crystal & space group & system & method & remark & result \\
\hline
TiCrIr6 & P4/mmm & Pt substituting for Ir (site 2 of 2), 1 in 24 & BEEF-vdW & - & density of states within about 0.4 eV of the Fermi energy 0.738 states/eV per atom; spin polarisation of the electronic states near the Fermi level 28.55 %; net spin magnetic moment per cell 3.286 Bohr magnetons; largest on-site spin moment 1.322 Bohr magnetons \\
YAuSi & Pnma & - & BEEF-vdW & - & density of states within about 0.4 eV of the Fermi energy 0.395 states/eV per atom \\
Ba$_{3}$Au$_{4}$Al$_{4}$ & I$\bar{4}$2m, No. 121 & neutral Au self-interstitial, 33-atom cell & TASK & - & density of states within about 0.4 eV of the Fermi energy 0.459 states/eV per atom \\
BaAu$_{4}$Bi & F$\bar{4}$3m, No. 216 & Pt atom occupying an Au lattice site, 1 in 16 & r2SCAN & - & density of states within about 0.4 eV of the Fermi energy 0.326 states/eV per atom \\
PtAg$_{3}$ & P$\bar{6}$m2, No. 187 & Ga atom occupying a Pt lattice site, 1 in 9 & HISS & - & density of states within about 0.4 eV of the Fermi energy 0.255 states/eV per atom \\
CaPdNi$_{3}$B & P6/mmm, No. 191 & - & HSE06 & - & density of states within about 0.4 eV of the Fermi energy 0.290 states/eV per atom \\
TaNbCN & P63mc & neutral N vacancy, 32-atom cell & PBEsol & - & density of states within about 0.4 eV of the Fermi energy 0.313 states/eV per atom \\
Sr$_{2}$PtAuN & P4/mmm, No. 123 & - & HSE06 & - & density of states within about 0.4 eV of the Fermi energy 0.351 states/eV per atom \\
Ba2Mg3AlGe4 & P-4m2 & As substituting for Ge (site 1 of 3), 25% As & PBEsol+D3(BJ) & - & density of states within about 0.4 eV of the Fermi energy 0.231 states/eV per atom \\
Ag6InGa8 & R-3 & neutral Ga vacancy (9-fold site), 30-atom cell & BEEF-vdW & - & density of states within about 0.4 eV of the Fermi energy 0.316 states/eV per atom \\
YPtAg$_{2}$ & I4/mmm, No. 139 & Cu atom occupying an Ag lattice site, 1 in 18 & r2SCAN+SOC & - & density of states within about 0.4 eV of the Fermi energy 0.298 states/eV per atom \\
MgAu$_{5}$Ag$_{2}$ & C2/m, No. 12 & Cd atom occupying a Mg lattice site, 1 in 4 & vdW-DF & - & density of states within about 0.4 eV of the Fermi energy 0.269 states/eV per atom \\
Ti$_{2}$Pt$_{3}$Cu$_{3}$ & R32, No. 155 & Pd atom occupying a Pt lattice site, 1 in 12 & HSE06 & - & density of states within about 0.4 eV of the Fermi energy 0.307 states/eV per atom \\
TaNbW2 & Fm-3m & neutral Ta vacancy, 32-atom cell & HSE12s & - & density of states within about 0.4 eV of the Fermi energy 0.642 states/eV per atom \\
HfTi3Co2Au2 & Cm & - & PBEsol & - & density of states within about 0.4 eV of the Fermi energy 0.871 states/eV per atom; mixing enthalpy with respect to P21/m Hf$_{2}$CoAu and P21/m Ti$_{2}$CoAu 19.16 meV/atom \\
PdNiCuGa & I$\bar{4}$m2, No. 119 & Si atom occupying a Ga lattice site, 1 in 8 & HSE06 & - & density of states within about 0.4 eV of the Fermi energy 0.229 states/eV per atom \\
HfNb2TiO8 & Pm & neutral Nb vacancy (site 1 of 2), 24-atom cell & r2SCAN+D3(BJ) & - & density of states within about 0.4 eV of the Fermi energy 0.635 states/eV per atom \\
ZrNb$_{2}$CN$_{2}$ & P$\bar{3}$m1, No. 164 & Hf atom occupying a Zr lattice site, 1 in 4 & r2SCAN & - & density of states within about 0.4 eV of the Fermi energy 0.368 states/eV per atom \\
SrCaBi$_{6}$ & P4/mmm, No. 123 & Ge atom occupying a Bi lattice site (next to 8 Bi and 4 Sr), 1 in 24 & PBEsol & doubtful & density of states within about 0.4 eV of the Fermi energy 0.504 states/eV per atom \\
edgarite (Nb$_{3}$FeS$_{6}$) & P6$_{3}$22, No. 182 & neutral H interstitial, 40-atom cell & PBEsol & - & density of states within about 0.4 eV of the Fermi energy 0.389 states/eV per atom; spin polarisation of the electronic states near the Fermi level 2.00 %; net spin magnetic moment per cell 2.162 Bohr magnetons; largest on-site spin moment 0.508 Bohr magnetons \\
Sc2MoAl3 & R-3m & neutral Mo-on-Sc antisite, 24-atom cell & MN12-SX & - & density of states within about 0.4 eV of the Fermi energy 0.499 states/eV per atom \\
La$_{5}$Si$_{3}$O & P6$_{3}$/mcm, No. 193 & S atom occupying an O lattice site, 1 in 4 & r2SCAN+rVV10 & - & density of states within about 0.4 eV of the Fermi energy 0.564 states/eV per atom \\
WMoRh$_{2}$Co$_{4}$ & Amm2, No. 38 & Fe atom occupying a Mo lattice site, 1 in 4 & optPBE-vdW & - & density of states within about 0.4 eV of the Fermi energy 0.896 states/eV per atom; spin polarisation of the electronic states near the Fermi level 1.11 %; net spin magnetic moment per cell 11.93 Bohr magnetons; largest on-site spin moment 2.776 Bohr magnetons \\
Mo$_{2}$SiGe$_{3}$ & Cm, No. 8 & neutral vacant Ge site (next to 5 Ge and 5 Mo), 36-atom cell & PBEsol & - & density of states within about 0.4 eV of the Fermi energy 0.373 states/eV per atom \\
BaCaIrGa & R3m, No. 160 & neutral Ga on the Ir site, 28-atom cell & r2SCAN+SOC & - & density of states within about 0.4 eV of the Fermi energy 0.749 states/eV per atom \\
VCr3 & Cmcm & neutral V vacancy, 32-atom cell & PBEsol & - & density of states within about 0.4 eV of the Fermi energy 0.762 states/eV per atom \\
In$_{2}$Al$_{2}$N$_{3}$As & Pm, No. 6 & neutral Al on the In site (site 2 of 4), 32-atom cell & BLYP & - & density of states within about 0.4 eV of the Fermi energy 0.121 states/eV per atom \\
Hf$_{5}$Si$_{3}$ & P6$_{3}$/mcm, No. 193 & Fe atom occupying a Si lattice site, 1 in 12 & r2SCAN & doubtful & density of states within about 0.4 eV of the Fermi energy 0.512 states/eV per atom; net spin magnetic moment per cell 2.582 Bohr magnetons; largest on-site spin moment 2.515 Bohr magnetons \\
NbW$_{3}$Se$_{6}$Te$_{2}$ & P3m1, No. 156 & - & HSE06 & - & density of states within about 0.4 eV of the Fermi energy 0.193 states/eV per atom \\
IrNiCu$_{2}$Al$_{4}$ & Cmm2, No. 35 & - & PBEsol & - & density of states within about 0.4 eV of the Fermi energy 0.283 states/eV per atom \\
Pt$_{2}$CuGa & P4/mmm, No. 123 & neutral Cu on the Pt site, 32-atom cell & HISS & - & density of states within about 0.4 eV of the Fermi energy 0.176 states/eV per atom \\
Y$_{5}$Ge$_{3}$O & P6$_{3}$/mcm, No. 193 & Lu atom occupying an Y lattice site (8-fold site), 1 in 20 & r2SCAN+SOC & - & density of states within about 0.4 eV of the Fermi energy 0.378 states/eV per atom \\